DFT results

tetragonal Ga₆CoBa in P4/mmm, (111) facet / r²SCAN / electron work function 3.25 eV
Ni3PtN in Pm-3m, (310) surface, no spin / PBEsol / electron work function 5.06 eV
monoclinic Sc₆K₂Se₆S₃ in P2/m, (11-6) facet / r²SCAN / electron work function 3.18 eV
trigonal Re₂W₃Ta₂Sc₂ in P-3m1, (10-12) facet / r2SCAN+rVV10 / electron work function 3.76 eV
MnP-type RhSb, (001) facet / r²SCAN / electron work function 4.69 eV
orthorhombic Zr₂Si₃S in Cmcm, (010) facet / r²SCAN / electron work function 4.79 eV
rhombohedral Hf₅Al₂N₃ in R-3m, (01-12) facet / r²SCAN / electron work function 3.52 eV
cubic Ir₄BaSb₁₂ in Im-3, (310) facet / r²SCAN / electron work function 4.32 eV
Ca48HfAl17 in P-1, (10-3) surface / r²SCAN / electron work function 2.70 eV
monoclinic Hf₁₁N₁₅ in C2/m, (510) facet / r²SCAN / electron work function 4.02 eV
rhombohedral La₃Ge₂ in R-3, (10-10) facet / PBEsol / electron work function 3.01 eV
tetragonal W₅Si₆ in I4/mmm, (110) facet / r²SCAN / electron work function 4.46 eV
hexagonal Ga₂Hf₂N in P6₃/mmc, (0001) facet / r²SCAN / electron work function 4.39 eV
tetragonal Al₂TaTi in I4/mmm, (213) facet / PBEsol / electron work function 4.13 eV
cubic Al₂PdLi in Fm-3m, (331) facet / r²SCAN / electron work function 3.70 eV
cubic Ni₁₀MoB₃ in Fm-3m, (111) facet, spin-unpolarized / r²SCAN / electron work function 4.96 eV